Computed values

Within PW91, SrBaF4 (space group P4/mmm) is found to have a computed widest band gap in the vicinity of the Fermi level of 6.672 eV and a computed energy of the lowest unoccupied state relative to the highest occupied state of 6.672 eV.
The (001) facet of zirconium disilicide (ZrSi₂) (space group Cmcm, #63) (5.5 Å film) was studied in r²SCAN, where its near-Fermi-level density of states (DOS, window half-width ≈ 0.2 eV) equals 0.472 states/eV per atom.
Within r²SCAN, the (112̄0) AlCu₂InO₄ surface (space group P3̄m1, #164) (6.2 Å film) is found to have an ionization potential of 4.65 eV.
the (100) Ta₂Nb₃WC₆ surface (space group C2/m, #12) (14.1 Å film) was studied in GGA-PBEsol, where its work function Φ equals 4.12 eV.